| Crystal | Case | Theory | Remark | Ru-C distance in the transition state (breaking bond) [Å] | Magnitude of the transition state's imaginary frequency (rigid slab) [cm-1] | Net Bader charge on the adsorbate in the transition state [e] | Zero-point correction to the forward barrier [eV] |
|---|---|---|---|---|---|---|---|
| reaction Ru(CH2CHCHCH2)(PhEt)* → Ru(PhEt)* + CH2CHCHCH2* on Ru(0001) precovered with 7.5 O per nm² | 1.59 nm² cell, PhEt: ethylbenzene | rev-vdW-DF2 | the barrier may be far too high, as the path may not begin at the reactant's lowest pose; DFT didn't follow the whole path; the saddle is mainly another motion than the bond's breaking | 3.32 | 26 | 0.21 | -0.06 |